Computed values

Cu4Hg2SnGeSe8 (Amm2), +1.5% shear strain between [010] and [100] | DFT (r2SCAN) (remark: doubtful: the differences between the cells may be largely numerical noise or rounding) | shortest Se–neighbor distance in the first coordination shell 2.409 Å
Zr₄PtSi₄ (zirconium platinum silicide) (C2/m) | PET-OMat-S (machine-learned potential) | mean atomic volume 17.4 Å³ per atom
Cs₂InH₅ (cesium indium hydride) (P4/mmm) | DFT (r2SCAN) | orientationally averaged effective hole mass (harmonic average) 0.815 m₀
MgCdGe (magnesium cadmium germanide) (F4̄3m) | HISS | mean atomic volume 21.8 Å³ per atom
Mg2CdHg4Te7 (R3m) | hybrid DFT (HSE06) | calculated minimum direct band gap 0.604 eV
Co-Fe-Al-In compound Co₆Fe₃Al₂In (Immm), -2.25% uniaxial strain along [100], other dimensions held | DFT (r2SCAN) | density of electronic states g(E) within roughly 0.4 eV on either side of the Fermi level 0.444 states/eV per atom | DOS spin polarization near EF -16.84 % | max. atomic spin moment ms 2.975 μ_B | total energy per atom referenced to zero strain 6.756 meV/atom | uniaxial stress (tension positive) -8.518 GPa
SnGe₃P₄ (R3̄m) | vdW-DF2 (remark: doubtful: it includes the strain energy of another functional's geometry) | ΔE relative to the C2/m configuration 5.015 meV/atom
HgSnZn₂Te₄ (mercury tin zinc telluride) (C2/m) | MACE-MPA-0 (machine-learned potential) | bulk modulus K 40 GPa
Ge₂Si₂C (Imm2), -3.6% biaxial strain in the (100) plane, other dimensions held | DFT (r2SCAN) | mean NN distance 2.118 Å | shortest Si–neighbor distance in the first coordination shell 1.997 Å | largest Si–ligand distance in the first coordination shell 2.291 Å
Cr-Pt-Zn compound CrPt₁₂Zn₃ (P4/mmm), -1.5% biaxial strain in the (001) plane | PET-OMat-S (machine-learned potential) | mean atomic volume 14.8 Å³ per atom
Fe-Pt-Pd compound FePt₄Pd (P4/mmm), spins parallel | DFT (PBEsol) | lattice parameter a 2.722 Å | c lattice constant 11.63 Å | ρ 18.15 g/cm3 | mean NN distance 2.674 Å
zinc indium selenide (ZnIn₂Se₄) (P4̄2m) | PET-OMat-S (machine-learned potential) (remark: without LO-TO splitting) | highest phonon wavenumber at q = 0 (without LO–TO splitting) 202 cm-1
Sc2CuIn3 (P3m1) | PET-OMAD-S (machine-learned potential) | elastic stiffness c44 49.45 GPa | Poisson's ratio (Hill) 0.277 | polycrystalline longitudinal sound velocity 4.334 km s⁻¹ | transverse sound velocity vt of the polycrystalline aggregate 2.406 km s⁻¹ | Debye temperature from elastic constants 290.9 K
In₅GaAlN₇ (indium gallium aluminum nitride) (R3m), -0.5% uniaxial strain along [0001] | DFT (r2SCAN) | strain averaged over the two transverse directions 0.098 %
Na3ClI2 (Imm2) | DFT (PBEsol) | conduction-band effective mass 0.38 m₀
Ca₂TaPt₄Si₃ (calcium tantalum platinum silicide) (P4̄m2) | DFT (PBEsol) | enthalpy of formation -0.88 eV per atom
Pb₂Cd₆Se₇S (Cm) | MACE-MPA-0 (machine-learned potential) (remark: without LO-TO splitting) | highest phonon wavenumber at q = 0 (without LO–TO splitting) 209 cm-1
La-Ni-Li-Sn compound La₂NiLiSn₄ (Amm2), on the lattice of La2NiLiGe4 | DFT (r2SCAN) | density of electronic states g(E) within roughly 0.2 eV on either side of the Fermi level 0.316 states/eV per atom
K₄WO₅ (potassium tungsten oxide) (I4), +2% biaxial strain in the (110) plane | hybrid DFT (HSE06) | calculated energy band gap 4.64 eV
Ag-In compound AgIn₅ (I4/mcm), at 3 GPa | DFT (r2SCAN) | calculated energy band gap 0.00 eV
La₂Ni₃MnSi₄ (lanthanum nickel manganese silicide) (P4̄m2), on the lattice of La2Ni3MnGe4 | DFT-LDA (remark: doubtful) | DOS spin polarization near EF 17.94 %
ZnCuAl₄O₈ (zinc copper aluminum oxide) (F4̄3m), at 8 GPa | PBEsol+U | magnetization M 0.07 μ_B/atom
Ba-Cu-Al compound BaCu₂Al (R3̄m) | DFT (r2SCAN) | density of electronic states g(E) within roughly 0.2 eV on either side of the Fermi level 0.495 states/eV per atom | Fermi-surface average of vF 5.970 10⁵ m/s | shear modulus (VRH average) 22.75 GPa | E_Hill 59.84 GPa | elastic stiffness c11 125.4 GPa | elastic stiffness c12 41.23 GPa
MnRe2O8 (P-3m1), +0.5% biaxial strain in the (0001) plane | HSE06+BSE (remark: not the ground state) | binding energy Eb of the lowest-energy direct exciton 1.288 eV | excitation energy of the lowest-lying bright excitonic state 2.810 eV | BSE refractive index at 589 nm 2.059